monoclinic Ni4B3, (001)-plane biaxial strain: +2%, cell clamped out of plane; MACE-MPA-0 (machine-learned potential); energy relative to the unstrained cell: 11.14 meV/atom; mean in-plane stress, positive in tension: 9.976 GPa
TiCo2Be (space group Fm-3m, No. 225), under biaxial strain of +0.75% in the (110) plane; PET-OMat-S (machine-learned potential); energy relative to the unstrained cell: 1.320 meV/atom; mean in-plane stress, positive in tension: 2.539 GPa
SnGa2O4 (space group Ama2, No. 40), sheared by +6.75% between the [001] and [100] axes; LDA; energy relative to the unstrained cell: 7.643 meV/atom; shear stress: 2.520 GPa
SiGe (space group P63mc, No. 186), sheared by +1.5% between the [11-20] and [1-100] axes; GGA-PBE; energy relative to the unstrained cell: 0.892 meV/atom; shear stress: 0.875 GPa
Si2CGe (space group Cm), +2.4% uniaxial strain along [100]; PET-OMAD-S (machine-learned potential); energy relative to the unstrained cell: 4.602 meV/atom; uniaxial stress, positive in tension: 4.095 GPa
cubic tungstic oxide, (001)-plane biaxial strain: +1%, cell clamped out of plane; r²SCAN; energy relative to the unstrained cell: 5.547 meV/atom; mean in-plane stress, positive in tension: 6.728 GPa
AuCu3Sn4 (space group P2/m, No. 10), under biaxial strain of +1% in the (001) plane; GGA-PBEsol (remark: doubtful); energy relative to the unstrained cell: 1.062 meV/atom
K4ZnP2 (space group C2221), +1.5% biaxial strain in the (001) plane; PET-OMAD-S+D3(BJ) (machine-learned potential); energy relative to the unstrained cell: 1.850 meV/atom; mean in-plane stress, positive in tension: 0.642 GPa
cubic strontium titanium oxide (space group Pm-3m, No. 221), under biaxial strain of +0.8% in the (001) plane; rigid-ion Morse (force field); energy relative to the unstrained cell: 1.204 meV/atom; mean in-plane stress, positive in tension: 1.973 GPa
Ba2TiNbO6 (space group P4/mmm, No. 123), under uniaxial strain of +1% in the [100] direction; SevenNet-0 (machine-learned potential); energy relative to the unstrained cell: 0.895 meV/atom; uniaxial stress, positive in tension: 2.047 GPa
W2MoS4Se2, nanosheet, biaxially strained in plane by -1.5%; GFN1-xTB (tight binding); energy relative to the unstrained cell: 5.398 meV/atom; mean in-plane stress, positive in tension: -1.950 N/m
Fe12Pt3Pd (space group I4/mmm, No. 139), under uniaxial strain of +1% in the [001] direction; EAM (force field); energy relative to the unstrained cell: 0.143 meV/atom; uniaxial stress, positive in tension: 0.407 GPa